Calculated properties

| crystal | space group | system | theory | remark | result |
|---|---|---|---|---|---|
| La3CuSiSe7 | P63 | electrons | r²SCAN + SOC | - | thermoelectric power (TEP) at 600 K with doping of 1e+18 per cubic centimetre -597 μV/K; thermoelectric power (TEP) at 600 K with doping of 1e+19 per cubic centimetre -399 μV/K; thermoelectric power (TEP) at 600 K with doping of 1e+20 per cubic centimetre -205 μV/K; thermoelectric power (TEP) at 600 K with doping of 1e+21 per cubic centimetre -33 μV/K |
| hafnium disulfide | P6$_3$/mmc, No. 194 | hole transport | r²SCAN + SOC | The undoped crystal's own electrons and holes change the coefficient by 10 μV/K or more up to 10¹⁸ per cm³ at 900 K, and the second set's often at heavier doping and lower temperature too. Those values hang on the gap, and on giving electrons and holes the same relaxation time. r2SCAN usually makes a gap too narrow. HSE06 gives these bands a gap of 1.82 eV | thermoelectric power (TEP) at 600 K with doping of 1e+18 per cubic centimetre 699 μV/K; thermoelectric power (TEP) at 600 K with doping of 1e+19 per cubic centimetre 501 μV/K; thermoelectric power (TEP) at 600 K with doping of 1e+20 per cubic centimetre 303 μV/K; thermoelectric power (TEP) at 600 K with doping of 1e+21 per cubic centimetre 115 μV/K |
| RuGa3 | P42/mnm | electrons | r²SCAN + SOC | The undoped crystal's own electrons and holes change the coefficient by 10 μV/K or more up to 10¹⁸ per cm³ at 600 K and up to 10²⁰ at 900 K, and the second set's often at heavier doping and lower temperature too. Those values, of which some even have their sign reversed, hang on the gap, and on giving electrons and holes the same relaxation time. HSE06 gives these bands a gap of 0.80 eV | thermoelectric power (TEP) at 600 K with doping of 1e+18 per cubic centimetre -238 μV/K; thermoelectric power (TEP) at 600 K with doping of 1e+19 per cubic centimetre -477 μV/K; thermoelectric power (TEP) at 600 K with doping of 1e+20 per cubic centimetre -297 μV/K; thermoelectric power (TEP) at 600 K with doping of 1e+21 per cubic centimetre -149 μV/K |
| sodium lutetium sulfide | R$\bar{3}$m, No. 166 | hole transport | r²SCAN + SOC | - | thermoelectric power (TEP) at 600 K with doping of 1e+18 per cubic centimetre 654 μV/K; thermoelectric power (TEP) at 600 K with doping of 1e+19 per cubic centimetre 457 μV/K; thermoelectric power (TEP) at 600 K with doping of 1e+20 per cubic centimetre 271 μV/K; thermoelectric power (TEP) at 600 K with doping of 1e+21 per cubic centimetre 126 μV/K |
| BaAgSF | P4/nmm, No. 129 | hole transport | r²SCAN + SOC | - | thermoelectric power (TEP) at 600 K with doping of 1e+18 per cubic centimetre 693 μV/K; thermoelectric power (TEP) at 600 K with doping of 1e+19 per cubic centimetre 495 μV/K; thermoelectric power (TEP) at 600 K with doping of 1e+20 per cubic centimetre 296 μV/K; thermoelectric power (TEP) at 600 K with doping of 1e+21 per cubic centimetre 104 μV/K |
| SrCa$_4$Te$_5$ | I4/mmm, No. 139 | hole transport | HSE06 + SOC | - | thermoelectric power (TEP) at 600 K with doping of 1e+18 per cubic centimetre 536 μV/K; thermoelectric power (TEP) at 600 K with doping of 1e+19 per cubic centimetre 339 μV/K; thermoelectric power (TEP) at 600 K with doping of 1e+20 per cubic centimetre 156 μV/K; thermoelectric power (TEP) at 600 K with doping of 1e+21 per cubic centimetre 46 μV/K |
| YIn(PO$_4$)$_2$ | I$\bar{4}$m2, No. 119 | conduction electrons | HSE06 + SOC | - | thermoelectric power (TEP) at 600 K with doping of 1e+18 per cubic centimetre -504 μV/K; thermoelectric power (TEP) at 600 K with doping of 1e+19 per cubic centimetre -308 μV/K; thermoelectric power (TEP) at 600 K with doping of 1e+20 per cubic centimetre -133 μV/K |
| RuC4O4 | Ibam | electrons | r²SCAN + SOC | - | thermoelectric power (TEP) at 600 K with doping of 1e+18 per cubic centimetre -824 μV/K; thermoelectric power (TEP) at 600 K with doping of 1e+19 per cubic centimetre -626 μV/K; thermoelectric power (TEP) at 600 K with doping of 1e+20 per cubic centimetre -427 μV/K; thermoelectric power (TEP) at 600 K with doping of 1e+21 per cubic centimetre -228 μV/K |
| BaBiO$_2$(NO$_3$) | Cm, No. 8 | hole transport | HSE06 + SOC | - | thermoelectric power (TEP) at 600 K with doping of 1e+18 per cubic centimetre 696 μV/K; thermoelectric power (TEP) at 600 K with doping of 1e+19 per cubic centimetre 498 μV/K; thermoelectric power (TEP) at 600 K with doping of 1e+20 per cubic centimetre 302 μV/K; thermoelectric power (TEP) at 600 K with doping of 1e+21 per cubic centimetre 121 μV/K |
| AgZn2AlSe4 | I-42m | electrons | HSE06 + SOC | - | thermoelectric power (TEP) at 600 K with doping of 1e+18 per cubic centimetre -343 μV/K; thermoelectric power (TEP) at 600 K with doping of 1e+19 per cubic centimetre -161 μV/K; thermoelectric power (TEP) at 600 K with doping of 1e+20 per cubic centimetre -49 μV/K |
| Bi$_3$ScO$_6$ | R$\bar{3}$, No. 148 | conduction electrons | r²SCAN + SOC | - | thermoelectric power (TEP) at 600 K with doping of 1e+18 per cubic centimetre -683 μV/K; thermoelectric power (TEP) at 600 K with doping of 1e+19 per cubic centimetre -485 μV/K; thermoelectric power (TEP) at 600 K with doping of 1e+20 per cubic centimetre -289 μV/K; thermoelectric power (TEP) at 600 K with doping of 1e+21 per cubic centimetre -111 μV/K |
| LiY(BH4)4 | P-42m | holes | HSE06 + SOC | - | thermoelectric power (TEP) at 600 K with doping of 1e+18 per cubic centimetre 750 μV/K; thermoelectric power (TEP) at 600 K with doping of 1e+19 per cubic centimetre 552 μV/K; thermoelectric power (TEP) at 600 K with doping of 1e+20 per cubic centimetre 355 μV/K; thermoelectric power (TEP) at 600 K with doping of 1e+21 per cubic centimetre 164 μV/K |
| Ag$_2$HgSI$_2$ | Cmc2$_1$, No. 36 | conduction electrons | r²SCAN + SOC | - | thermoelectric power (TEP) at 600 K with doping of 1e+18 per cubic centimetre -420 μV/K; thermoelectric power (TEP) at 600 K with doping of 1e+19 per cubic centimetre -228 μV/K; thermoelectric power (TEP) at 600 K with doping of 1e+20 per cubic centimetre -79 μV/K |
| Li$_2$Nb$_4$O$_{11}$ | C2/c, No. 15 | conduction electrons | HSE06 + SOC | - | thermoelectric power (TEP) at 600 K with doping of 1e+18 per cubic centimetre -702 μV/K; thermoelectric power (TEP) at 600 K with doping of 1e+19 per cubic centimetre -503 μV/K; thermoelectric power (TEP) at 600 K with doping of 1e+20 per cubic centimetre -306 μV/K; thermoelectric power (TEP) at 600 K with doping of 1e+21 per cubic centimetre -113 μV/K |
| Cu$_2$BeSiTe$_4$ | I$\bar{4}$2m, No. 121 | conduction electrons | HSE06 + SOC | - | thermoelectric power (TEP) at 600 K with doping of 1e+18 per cubic centimetre -487 μV/K; thermoelectric power (TEP) at 600 K with doping of 1e+19 per cubic centimetre -295 μV/K; thermoelectric power (TEP) at 600 K with doping of 1e+20 per cubic centimetre -134 μV/K; thermoelectric power (TEP) at 600 K with doping of 1e+21 per cubic centimetre -84 μV/K |
| SrGaAsO | P6$_3$mc, No. 186 | conduction electrons | HSE06 + SOC | - | thermoelectric power (TEP) at 600 K with doping of 1e+18 per cubic centimetre -452 μV/K; thermoelectric power (TEP) at 600 K with doping of 1e+19 per cubic centimetre -265 μV/K; thermoelectric power (TEP) at 600 K with doping of 1e+20 per cubic centimetre -118 μV/K |
| Mg$_2$Ti$_3$O$_8$ | P6$_3$mc, No. 186 | hole transport | r²SCAN + SOC | The holes are so heavy that they may hop rather than move in bands, which the calculation assumes | thermoelectric power (TEP) at 600 K with doping of 1e+18 per cubic centimetre 876 μV/K; thermoelectric power (TEP) at 600 K with doping of 1e+19 per cubic centimetre 678 μV/K; thermoelectric power (TEP) at 600 K with doping of 1e+20 per cubic centimetre 480 μV/K; thermoelectric power (TEP) at 600 K with doping of 1e+21 per cubic centimetre 281 μV/K |
| AuAsSe | Pca21 | electrons | HSE06 + SOC | - | thermoelectric power (TEP) at 600 K with doping of 1e+18 per cubic centimetre -502 μV/K; thermoelectric power (TEP) at 600 K with doping of 1e+19 per cubic centimetre -311 μV/K; thermoelectric power (TEP) at 600 K with doping of 1e+20 per cubic centimetre -136 μV/K; thermoelectric power (TEP) at 600 K with doping of 1e+21 per cubic centimetre -52 μV/K |
| SrHf(BO$_3$)$_2$ | R$\bar{3}$, No. 148 | conduction electrons | r²SCAN + SOC | - | thermoelectric power (TEP) at 600 K with doping of 1e+18 per cubic centimetre -747 μV/K; thermoelectric power (TEP) at 600 K with doping of 1e+19 per cubic centimetre -549 μV/K; thermoelectric power (TEP) at 600 K with doping of 1e+20 per cubic centimetre -353 μV/K; thermoelectric power (TEP) at 600 K with doping of 1e+21 per cubic centimetre -167 μV/K |
| alumina | C2/m, No. 12 | hole transport | HSE06 + SOC | - | thermoelectric power (TEP) at 600 K with doping of 1e+18 per cubic centimetre 725 μV/K; thermoelectric power (TEP) at 600 K with doping of 1e+19 per cubic centimetre 526 μV/K; thermoelectric power (TEP) at 600 K with doping of 1e+20 per cubic centimetre 329 μV/K; thermoelectric power (TEP) at 600 K with doping of 1e+21 per cubic centimetre 140 μV/K |
| RbSbO$_2$ | C2/c, No. 15 | hole transport | HSE06 + SOC | - | thermoelectric power (TEP) at 600 K with doping of 1e+18 per cubic centimetre 783 μV/K; thermoelectric power (TEP) at 600 K with doping of 1e+19 per cubic centimetre 584 μV/K; thermoelectric power (TEP) at 600 K with doping of 1e+20 per cubic centimetre 386 μV/K; thermoelectric power (TEP) at 600 K with doping of 1e+21 per cubic centimetre 185 μV/K |
| Cd$_2$GeSiP$_4$ | I$\bar{4}$, No. 82 | conduction electrons | r²SCAN + SOC | - | thermoelectric power (TEP) at 600 K with doping of 1e+18 per cubic centimetre -600 μV/K; thermoelectric power (TEP) at 600 K with doping of 1e+19 per cubic centimetre -404 μV/K; thermoelectric power (TEP) at 600 K with doping of 1e+20 per cubic centimetre -225 μV/K; thermoelectric power (TEP) at 600 K with doping of 1e+21 per cubic centimetre -84 μV/K |
| MgAlO(PO$_4$) | P2$_1$/c, No. 14 | hole transport | HSE06 + SOC | The holes are so heavy that they may hop rather than move in bands, which the calculation assumes | thermoelectric power (TEP) at 600 K with doping of 1e+18 per cubic centimetre 802 μV/K; thermoelectric power (TEP) at 600 K with doping of 1e+19 per cubic centimetre 604 μV/K; thermoelectric power (TEP) at 600 K with doping of 1e+20 per cubic centimetre 406 μV/K; thermoelectric power (TEP) at 600 K with doping of 1e+21 per cubic centimetre 212 μV/K |
| Zr2FePdBi2 | I-42d | electrons | r²SCAN + SOC | The undoped crystal's own electrons and holes change the coefficient by 10 μV/K or more up to 10¹⁸ per cm³ at 600 K and up to 10¹⁹ at 900 K, and the second set's often at heavier doping and lower temperature too. Those values hang on the gap, and on giving electrons and holes the same relaxation time. HSE06 gives these bands a gap of 1.00 eV | thermoelectric power (TEP) at 600 K with doping of 1e+18 per cubic centimetre -605 μV/K; thermoelectric power (TEP) at 600 K with doping of 1e+19 per cubic centimetre -462 μV/K; thermoelectric power (TEP) at 600 K with doping of 1e+20 per cubic centimetre -272 μV/K; thermoelectric power (TEP) at 600 K with doping of 1e+21 per cubic centimetre -123 μV/K |